Computed values

monoclinic Co₃PtGe₄ in Pm by PBEsol -> E_f -0.35 eV per atom